Simulation summary

compound	symmetry	method	result
orthorhombic PtNi2	Fmm2	r2SCAN	volume 12.4 Å³/atom
W2Mn2Fe2GaAl	P-4m2	r2SCAN	net moment 0.00 μB/atom